{"compound": "Si(111), with one F on each top Si atom", "system": "etch step (*Si)SiF3 → *SiF + SiF2(g) (SiF2 leaving; once the site has reacted with 2 F2), 1.15 nm² cell", "method": "transition-state theory on RPBE//r2SCAN+rVV10", "remark": "r2SCAN+rVV10 missed its lab check on barriers; an adsorbed atom starts beneath the surface; the products lie above the transition state; the saddle may be that of another motion", "log10 of the rate constant of crossing the barrier in s⁻¹ (25 °C)": -12.4, "log10 of the rate constant of crossing the barrier in s⁻¹ (250 °C)": -1.2, "log10 of the rate constant of crossing the barrier in s⁻¹ (600 °C)": 4.7}
{"compound": "clean (10-10) surface of GaN", "system": "reaction Si (adatom) + Ga (top layer) → Si (top layer) + Ga (adatom) (an adatom's exchange into the top layer), 1.32 nm² supercell", "method": "transition-state theory on r2SCAN+rVV10", "remark": "not checked against measurements", "log10 of the rate constant of crossing the barrier in s⁻¹ (700 °C)": 7.4, "log10 of the rate constant of crossing the barrier in s⁻¹ (900 °C)": 8.1, "log10 of the rate constant of crossing the barrier in s⁻¹ (1100 °C)": 8.6}
{"compound": "AlN(10-10) with adsorbed NH₂ (one per top Al) and H (one per top N)", "system": "reaction N-H* + Hf(NMe2)4 → N-Hf(NMe2)3* + HNMe2 (first ligand exchange), 0.93 nm² supercell", "method": "transition-state theory on ωB97M-V//r2SCAN+rVV10", "remark": "r2SCAN+rVV10 missed its lab check on barriers; a higher saddle may lie on the way; crowded by its periodic images", "log10 of the rate constant of crossing the barrier in s⁻¹ (from the adsorbed state, 100 °C)": 5.0, "log10 of the rate constant of crossing the barrier in s⁻¹ (from the adsorbed state, 200 °C)": 6.7, "log10 of the rate constant of crossing the barrier in s⁻¹ (from the adsorbed state, 300 °C)": 7.7, "log10 of the rate constant of crossing the barrier in s⁻¹ (from the adsorbed state, 400 °C)": 8.5}
{"compound": "α-cristobalite SiO2(101) with 4.9 single silanols per nm²", "system": "reaction O-Hf(C5H5)(NMe2)2* → O-HfH(C5H5)(NMe2)* + MeN=CH2 (β-hydride elimination; following O-H* + HfCp(NMe2)3 → O-Hf(C5H5)(NMe2)2* + HNMe2; the grafted Hf is bonded to one O of the surface), 1.63 nm² cell", "method": "transition-state theory on HSE06-D3(BJ)//r2SCAN+rVV10", "remark": "not checked against measurements; a lower path may exist; the products lie above the transition state", "log10 of the rate constant of crossing the barrier in s⁻¹ (100 °C)": -14.9, "log10 of the rate constant of crossing the barrier in s⁻¹ (200 °C)": -9.0, "log10 of the rate constant of crossing the barrier in s⁻¹ (300 °C)": -5.2, "log10 of the rate constant of crossing the barrier in s⁻¹ (400 °C)": -2.5}
{"compound": "chlorine-passivated silicon (001) surface with 2×1 periodicity", "system": "reaction Ge (second layer) + Si (top layer) → Ge (top layer) + Si (second layer) (direct exchange between the top two layers; the two bonded atoms swap places directly, with no adatom or vacancy to help), 2.36 nm² supercell", "method": "transition-state theory on HSE06-D3(BJ)//r2SCAN+rVV10", "remark": "not checked against measurements", "log10 of the rate constant of crossing the barrier in s⁻¹ (400 °C)": -14.1, "log10 of the rate constant of crossing the barrier in s⁻¹ (600 °C)": -7.8, "log10 of the rate constant of crossing the barrier in s⁻¹ (800 °C)": -3.8, "log10 of the rate constant of crossing the barrier in s⁻¹ (1000 °C)": -1.1}
{"compound": "CoCl₂(10-14) surface", "system": "ligand transfer Cl* + Zn(C2H5)2 → C2H5* + ZnCl(C2H5), which hands C2H5 to a top Co atom (originally bonded to 5 Cl), 1.49 nm² supercell", "method": "transition-state theory on rev-vdW-DF2//r2SCAN+rVV10", "remark": "r2SCAN+rVV10 missed its lab check on barriers; a lower path may exist; a spin crossing wasn't calculated; the products lie above the transition state", "log10 of the rate constant of crossing the barrier in s⁻¹ (from the adsorbed state, 150 °C)": 5.6, "log10 of the rate constant of crossing the barrier in s⁻¹ (from the adsorbed state, 250 °C)": 7.0, "log10 of the rate constant of crossing the barrier in s⁻¹ (from the adsorbed state, 350 °C)": 8.0}
{"compound": "otherwise H-passivated Ge(001)-2×1 surface", "system": "reaction GeH3* → GeH* + H2(g) (elimination from an adsorbed fragment; the group's H leaves with one of its own H atoms) at the two atoms of one dimer (Ge-GeH3 and Ge-H), 2.56 nm² supercell", "method": "transition-state theory on ωB97M-V//r2SCAN+rVV10", "remark": "not checked against measurements; a higher saddle may lie on the way; the surface rearranged as it relaxed", "log10 of the rate constant of crossing the barrier in s⁻¹ (300 °C)": -2.6, "log10 of the rate constant of crossing the barrier in s⁻¹ (400 °C)": -0.3, "log10 of the rate constant of crossing the barrier in s⁻¹ (500 °C)": 1.5}
{"compound": "(0001)-oriented β-Si₃N₄ covered by NH₂ and NH species at respective areal densities of 6.0 and 6.0 per nm²", "system": "etch step (*N)2(*NH)SiH + HF(g) + H2O(g) → (*N)2(*NH)SiF + H2(g) + H2O(g) (HF replacing H, with H2O as the proton's relay), cell area 1.50 nm²", "method": "transition-state theory on r2SCAN+rVV10", "remark": "this method missed its lab check on barriers; a higher saddle may lie on the way", "log10 of the rate constant of crossing the barrier in s⁻¹ (from the adsorbed state, 25 °C)": -18.5, "log10 of the rate constant of crossing the barrier in s⁻¹ (from the adsorbed state, 250 °C)": -5.2, "log10 of the rate constant of crossing the barrier in s⁻¹ (from the adsorbed state, 600 °C)": 1.9}
{"compound": "unfunctionalized a-HfO₂", "system": "reaction HfCl4 → HfCl3* + Cl* (dissociative adsorption), cell area 1.19 nm²", "method": "transition-state theory on r2SCAN+rVV10", "remark": "this method missed its lab check on barriers; a lower path may exist; one patch of a glass that a learned potential made", "log10 of the rate constant of crossing the barrier in s⁻¹ (from the adsorbed state, 100 °C)": 5.8, "log10 of the rate constant of crossing the barrier in s⁻¹ (from the adsorbed state, 200 °C)": 7.2, "log10 of the rate constant of crossing the barrier in s⁻¹ (from the adsorbed state, 300 °C)": 8.1, "log10 of the rate constant of crossing the barrier in s⁻¹ (from the adsorbed state, 400 °C)": 8.8}
{"compound": "4H-SiC(000-1) with all other surface sites terminated by H", "system": "reaction SiH3* + H* → SiH2* + H2(g) (elimination from an adsorbed fragment; the group's H leaves with the other site's H) at two neighbouring top atoms (C-SiH3 and C-H), cell area 0.98 nm²", "method": "transition-state theory on rev-vdW-DF2//r2SCAN+rVV10", "remark": "not checked against measurements", "log10 of the rate constant of crossing the barrier in s⁻¹ (1100 °C)": 0.3, "log10 of the rate constant of crossing the barrier in s⁻¹ (1350 °C)": 2.3, "log10 of the rate constant of crossing the barrier in s⁻¹ (1600 °C)": 3.8}
{"compound": "unpassivated IrO₂(110) surface", "system": "etch step Cl2(g) → 2 Cl (each on 1 Ir) (Cl2 breaking its Cl-Cl bond), 1.20 nm² supercell", "method": "transition-state theory on RPBE//r2SCAN+rVV10", "remark": "not checked against measurements; the saddle may be that of another motion", "log10 of the rate constant of crossing the barrier in s⁻¹ (from the adsorbed state, 25 °C)": 10.9, "log10 of the rate constant of crossing the barrier in s⁻¹ (from the adsorbed state, 250 °C)": 11.5, "log10 of the rate constant of crossing the barrier in s⁻¹ (from the adsorbed state, 600 °C)": 11.8}
{"compound": "2×1-reconstructed clean Si(001) surface at +3.0% biaxial in-plane strain", "system": "reaction Te (adatom) + Si (top layer) → Te (top layer) + Si (adatom) (an adatom's exchange into the top layer), 2.51 nm² supercell", "method": "transition-state theory on rev-vdW-DF2//r2SCAN+rVV10", "remark": "not checked against measurements; a bare dimer is flat rather than buckled in some state; its electronic state is in doubt; on this stretched face a flat dimer may be lower", "log10 of the rate constant of crossing the barrier in s⁻¹ (from the start of the path, 400 °C)": 4.2, "log10 of the rate constant of crossing the barrier in s⁻¹ (from the start of the path, 600 °C)": 6.2, "log10 of the rate constant of crossing the barrier in s⁻¹ (from the start of the path, 800 °C)": 7.5, "log10 of the rate constant of crossing the barrier in s⁻¹ (from the start of the path, 1000 °C)": 8.4}
{"compound": "clean α-MoO₃(010) surface", "system": "ligand transfer O* + Htfac → O-H* + tfac* (tfac = trifluoroacetylacetonate), which hands tfac to a top Mo atom (originally bonded to 6 O), 1.29 nm² supercell", "method": "transition-state theory on HSE06-D3(BJ)//r2SCAN+rVV10", "remark": "not checked against measurements; a lower path may exist; the slab may be too thin", "log10 of the rate constant of crossing the barrier in s⁻¹ (from the adsorbed state, 150 °C)": -5.1, "log10 of the rate constant of crossing the barrier in s⁻¹ (from the adsorbed state, 250 °C)": -1.8, "log10 of the rate constant of crossing the barrier in s⁻¹ (from the adsorbed state, 350 °C)": 0.4}
{"compound": "(0001)-oriented α-Al₂O₃ with a hydroxylated surface, 15.3 bridge-bonded OH per nm²", "system": "reaction O-H* + (O)2AlMe* → (O)3Al* + CH4 (later ligand exchange; following O-H* + AlMe3 → O-AlMe2* + CH4 and then O-H* + O-AlMe2* → (O)2AlMe* + CH4; the grafted Al is bonded to one Al, two O and one OH of the surface), 1.37 nm² supercell", "method": "transition-state theory on r2SCAN+rVV10", "remark": "this method missed its lab check on barriers", "log10 of the rate constant of crossing the barrier in s⁻¹ (100 °C)": -13.6, "log10 of the rate constant of crossing the barrier in s⁻¹ (200 °C)": -8.2, "log10 of the rate constant of crossing the barrier in s⁻¹ (300 °C)": -4.7, "log10 of the rate constant of crossing the barrier in s⁻¹ (400 °C)": -2.2}
{"compound": "clean (11-20) surface of AlN", "system": "reaction Ge (adatom) + Al (top layer) → Ge (top layer) + Al (adatom) (an adatom's exchange into the top layer), 1.07 nm² supercell", "method": "transition-state theory on RPBE//r2SCAN+rVV10", "remark": "not checked against measurements; a higher saddle may lie on the way", "log10 of the rate constant of crossing the barrier in s⁻¹ (1100 °C)": 4.0, "log10 of the rate constant of crossing the barrier in s⁻¹ (1350 °C)": 5.4, "log10 of the rate constant of crossing the barrier in s⁻¹ (1600 °C)": 6.5}
{"compound": "Co(0001) with 1.2×10¹⁴ Br/cm² on its terrace", "system": "etch step *CoBr + *Br → CoBr2(g) (the Co is an adatom, and takes Br from the terrace), 0.84 nm² supercell", "method": "transition-state theory on RPBE//r2SCAN+rVV10", "remark": "not checked against measurements; a higher saddle may lie on the way; the products lie above the transition state; the saddle may be that of another motion", "log10 of the rate constant of crossing the barrier in s⁻¹ (25 °C)": 10.4, "log10 of the rate constant of crossing the barrier in s⁻¹ (250 °C)": 11.5, "log10 of the rate constant of crossing the barrier in s⁻¹ (600 °C)": 12.0}